compound; space group; functional; formation energy from the elements [eV/atom]; experimental value
La2WO6; P212121, #19; r²SCAN; -3.3; La2WO6 (phase not stated): formation enthalpy -3.233 eV/atom
Ba2Pd4BiAs3; P-4m2, #115; r²SCAN; -0.8; -
La12RhIr6; R-3, #148; r²SCAN; -0.7; -
LiAgPb2F6; R-3, #148; r²SCAN; -2.4; -
La12ZnSn3; P4/mmm, #123; r²SCAN; -0.4; -
LiGdHgPb; F-43m; r²SCAN; -0.5; -
Ca3Ni2Sn3; Cmcm, #63; r²SCAN; -0.6; -
Cs2AgU2S6; C2/m, #12; r2SCAN+rVV10; -1.5; -
CePu2PN5; I4/mcm; r²SCAN; -1.5; -
Pd12In3Bi; P4/mmm, #123; r²SCAN; -0.4; -
Mg3Ir2Al7; C2/c; r²SCAN; -0.4; -
YNi5Si3; Pnma, #62; r²SCAN; -0.7; -